{"compound": "H2* → 2 H* on CO-precovered Mo(110) (12.5 CO/nm²)", "system": "cell cross-section 1.12 nm^2", "method": "harmonic transition-state theory on optB88-vdW//rev-vdW-DF2", "remark": "the same calculation in rev-vdW-DF2 missed its lab check on clean surfaces' barriers; getting through the layer probably has a higher barrier", "log10 of the reverse rate constant in s⁻¹ at 300 °C, per site at unit coverages": 0.0}
{"compound": "reaction Ti(CH3)Cl3(g) + 7/2 [AlH(CH3)2]2(g) → TiAl(s) + 3 Al(CH3)3(g) + 3 Al(CH3)2Cl(g) + 7/2 H2(g)", "method": "RPBE//rev-vdW-DF2", "remark": "this method missed its lab check, putting depositions too far uphill", "electronic energy change of the reaction, ΔE [eV]": 1.14, "Gibbs free energy of reaction at 200 °C and 1 bar partial pressure of each gas [eV]": -2.56, "Gibbs free energy of reaction at 300 °C and 1 bar partial pressure of each gas [eV]": -3.27, "Gibbs free energy of reaction at 400 °C and 1 bar partial pressure of each gas [eV]": -3.98}
{"compound": "F_O-doped cubic SrTiO3 (Pm-3m) at 2.08% O-site occupancy (1.0×10^21 cm^-3)", "system": "non-SOC calculation, ordered array of neutral impurities, host at its undoped r2SCAN lattice constants", "method": "TASK on r²SCAN geometries", "remark": "not checked against measurements; forms that distort the whole host were lower", "change in VBM energy due to doping, with the host atom cores as reference [eV]": -0.063, "retained spectral weight at the valence band maximum (VBM) [%]": 97, "fluorine character of the valence band edge [%]": 0.1, "CBM shift upon doping, with host-core alignment [eV]": 0.087, "unfolded weight at the conduction band edge Ec [%]": 99, "atom-projected weight of F at the conduction band edge EC [%]": 0.0}
{"compound": "rock salt Al0.75Sc0.25N with As on 8.33% of the anion sites", "system": "stress-free, one quasi-random Al36Sc12N44As4 cell", "method": "r²SCAN+rVV10", "average effective coordination number of Al": 4.8, "average bond length of Al [Å]": 2.017, "average effective coordination number of Sc": 5.3, "average bond length of Sc [Å]": 2.200, "average effective coordination number of N": 5.0, "average bond length of N [Å]": 2.047}
{"compound": "a-Ga2O3", "system": "O atom (bonded to 3 Ga; 3.67 Å from the defect) at interstitial H (charge +1; as a hydroxyl; nearest metals Ga at 2.5 Å, Ga at 2.5 Å, Ga at 2.7 Å, Ga at 2.9 Å and Ga at 3.1 Å)", "method": "r2SCAN meta-GGA", "remark": "not checked against measurements; a learned potential made the glass; without the cell's charged background, about 0.2 eV higher per unit of positive charge; with the core hole its sign may differ", "O 1s XPS binding energy shift (initial-state approximation) referenced to the mean of all O sites in the defect-free film [eV]": 0.56, "initial-state chemical shift of the O 1s XPS binding energy from the same atom's defect-free value [eV]": 0.26}
{"compound": "amorphous In-Ga-Zn oxide (In:Ga:Zn = 2:3:1)", "system": "O atom (bonded to 3 Ga; 3.91 Å from the defect) at an O vacancy holding one H (charge -1; as H on metal; the missing O was bonded to 1 In, 2 Ga and 1 Zn; nearest metals In at 1.6 Å, Ga at 2.0 Å, Ga at 2.1 Å, Zn at 2.7 Å and Ga at 3.5 Å)", "method": "HSE06 on r²SCAN geometries", "remark": "such values missed their lab check; a learned potential made the glass; it may ionize in a larger cell; metals trap two of the electrons, and in HSE06 such forms are almost never as stable as charge +1", "C_Q (e²qQ/h) of ¹⁷O [MHz]": 5.51}
{"compound": "α-aluminum(III) oxide", "space_group": "R-3c", "system": "La-La pair (La_Al–La_Al), charge -1, spin 1/2, about C1 symmetry, nucleus: O with 4 Al at 1.87 to 2.04 Å, 3.04 Å from the atom with the most spin", "method": "DD-PBE0 on HSE06 geometries", "¹⁷O isotropic hyperfine coupling constant [MHz]": -16.3, "¹⁷O anisotropic hfi parameter (A∥ − a)/2 [MHz]": -0.94, "¹⁷O quadrupole coupling constant [MHz]": 1.98, "N↑ − N↓ in the atom's Voronoi cell [electrons]": 0.016}
{"compound": "excess Pt atom in non-crystalline Cu50Zr50", "system": "relaxation started from the biggest holes in the network, averaged over sites", "method": "RPBE on r²SCAN geometries", "remark": "not checked against measurements; a learned potential made the glass; other atoms move most in some hops", "solution energy at the transition state of the lowest-barrier hop (bulk Pt reference) [eV]": -0.90}
{"compound": "amorphous InGaZnO_x (In/Ga/Zn molar ratio 2/1/3)", "system": "Zn atom (bonded to 4 O; 3.41 Å from the defect) at an O vacancy (charge +2; the missing O was bonded to 3 In and 1 Zn; nearest metals In at 2.1 Å, In at 2.4 Å, In at 2.7 Å, Zn at 2.8 Å and Zn at 3.4 Å)", "method": "r2SCAN meta-GGA", "remark": "such values missed their lab check; a learned potential made the glass; includes a lasting rearrangement of the glass", "C_Q(⁶⁷Zn) [MHz]": -16.5, "electric-field-gradient (EFG) asymmetry η": 0.36}
{"compound": "amorphous In-Ga-Zn oxide (In:Ga:Zn = 4:1:1)", "system": "Ga atom (bonded to 5 O; 3.15 Å from the defect) at an O vacancy with one H 2.9 Å away (charge -1; as H on metal; the missing O was bonded to 3 In and 1 Zn; the metals nearest to the vacant site are In at 1.9 Å, In at 2.1 Å, Zn at 2.2 Å, In at 2.2 Å and In at 3.6 Å)", "method": "HSE06 on r²SCAN geometries", "remark": "such values missed their lab check; a learned potential made the glass; it may ionize in a larger cell; metals trap two of the electrons, and in HSE06 such forms are almost never as stable as charge +1", "⁷¹Ga QCC (C_Q) [MHz]": -18.5}
{"compound": "amorphous In2O3", "system": "O vacancy holding one H (charge 0; as H on metal; the missing O was bonded to 4 In; nearest metals In at 2.4 Å, In at 2.5 Å, In at 2.5 Å, In at 2.5 Å and In at 2.6 Å)", "method": "HSE06 on r²SCAN geometries", "remark": "not checked against measurements; a learned potential made the glass; it may ionize in a larger cell; this form is never the stable one in HSE06", "root-mean-square width of the entire electron spin resonance spectrum arising from indium, gallium and hydrogen hyperfine interactions [mT]": 363.2, "standard deviation σ of the entire In, Ga and H hyperfine pattern in ESR after removing the nucleus with the largest contribution [mT]": 55.6, "participation ratio (PR) of the spin density as a fraction of a roughly 180-atom cell": 0.039}
{"compound": "reaction Al(Me-amd)Cl* → AlCl* + Me-amd* on Al-terminated NiAl(100)", "system": "Me-amd: N,N'-dimethylacetamidinate", "method": "harmonic transition-state theory on r²SCAN+rVV10//rev-vdW-DF2", "remark": "the same calculation in rev-vdW-DF2 missed its lab check on barriers", "log10 of the rate constant of the forward reaction in s⁻¹ at 200 °C": 5.6, "log10 of the rate constant of the forward reaction in s⁻¹ at 300 °C": 7.0, "log10 of the rate constant of the forward reaction in s⁻¹ at 400 °C": 8.1}